1. low-density a-InGaZnO4 (ρ = 5.24 g/cm³), O atom (neighbours Ga at 1.91 Å (which has 4 O), Zn at 2.04 Å (4 O), In at 2.19 Å (6 O), In at 2.34 Å (4 O); 2.81 Å from the defect) at an O vacancy (charge +1; the missing O was bonded to 1 In, 1 Ga and 2 Zn; nearest metals In at 1.9 Å, Zn at 2.3 Å, Zn at 2.4 Å, Ga at 2.7 Å and Zn at 3.6 Å): HSE06 on r²SCAN geometries (remark: not checked against measurements; a learned potential made the glass; this form is never the stable one in HSE06) isotropic ¹⁷O hyperfine constant a_iso -109 MHz, oxygen-17 principal hyperfine parameter A of smallest magnitude -100 MHz, principal ¹⁷O HFCC (middle in magnitude) -100 MHz, oxygen-17 principal hyperfine parameter A of largest magnitude -127 MHz